Computed values

HISS + transition-state theory with r2SCAN prefactors run on H_i defect in amorphous In-Ga-Zn oxide, cation ratio In:Ga:Zn = 2:3:1, 174-atom model no. 8 (remark: a learned potential made the glass; the activation energy is too high, to judge by measurements) finished: base-10 logarithm of the defect diffusivity in cm²/s at 100 °C, Fermi energy at the conduction band edge, with trapping at charge -1 = -20.6